When the recoil ejection of HfF2 from the surface of amorphous HfO2 with 6.7 OH per 100 Å², then with 3.3 OH per 100 Å² replaced by F (single trajectory, E_recoil = 13.9 eV, HfF2 with its bridging ligands kicked collectively along the outward normal, 4 Hf–O + 1 F–Hf bonds to the surface, Hf depth 1.91 Å below the top atom, cell area 1.19 nm², 0 K, leaving fragment = kicked atoms + ligands still attached − any lost) is calculated with r2SCAN molecular dynamics (remark: may be off, as the trajectory didn't conserve energy well; a learned potential made the glass), the magnetic moment within the departing fragment's atomic spheres at 263.28 fs is 0.00 μB. When the recoil ejection of Cl from the surface of initially bare Al(111), then modified (added Cl: 14.5 per nm²) (kick along the outward normal to the Cl atom, which has 1 Cl-Al bond to the surface and is outermost, 0.83 nm² cell at 0 K, one trajectory after a recoil of 4.307 eV, the departing fragment being the kicked atoms with any ligands that hung on them, less any that have broken away) is calculated with r2SCAN molecular dynamics, the magnetic moment within the departing fragment's atomic spheres at 10.69 fs is 0.00 μB, the magnetic moment within the departing fragment's atomic spheres at 23.99 fs is 0.00 μB, the magnetic moment within the departing fragment's atomic spheres at 41.52 fs is 0.00 μB, the magnetic moment within the departing fragment's atomic spheres at 165.02 fs is 0.00 μB, the magnetic moment within the departing fragment's atomic spheres at 212.95 fs is 0.00 μB and the magnetic moment within the departing fragment's atomic spheres at 229.14 fs is 0.00 μB.